wurtzite AlN with Ca on 16.7% of the cation sites and Hf on 16.7% of the cation sites, (0001) film at +1% biaxial strain, one quasi-random Al32Ca8Hf8N48 cell, uniform polarization reversal through the layered hexagonal structure by r²SCAN+rVV10 → average volume per cation in the transition-state structure 22.09 Å³, transition-state c/a ratio 1.381, theoretical bandgap energy (at the transition state) 1.19 eV
AlN with dual cation substitution by In (8.33%) and Lu (8.33%) in the layered-hexagonal (h-BN-type) phase, layers held planar, zero stress, one Al40In4Lu4N48 special quasirandom structure (SQS) by r²SCAN+rVV10 → cell volume per cation 21.21 Å³, unit-cell c/a ratio 1.276
polar orthorhombic (Pca21) Hf0.5Zr0.5O2 with Gd on 6.25% of the cation sites and compensating vacancies on 1.56% of the O sites, (001) film at +2% biaxial strain, one quasi-random Hf15Zr15Gd2O63 cell, uniform polarization reversal with oxygen crossing the cation planes, through Pbcm by r²SCAN+rVV10 (remark: 4f levels left out) → average volume per cation in the transition-state structure 33.84 Å³, theoretical bandgap energy (at the transition state) 3.60 eV
wurtzite GaN alloyed with Zn and Hf at 8.33% and 8.33% of the cation sites, respectively, (0001) thin film under +2% biaxial strain, one quasirandom Ga40Zn4Hf4N48 supercell by r²SCAN+rVV10 → cell volume per cation 23.93 Å³, unit-cell c/a ratio 1.560, ⟨u⟩ 0.3860, in-plane film stress, averaged over the two in-plane directions (tensile > 0) 7.4 GPa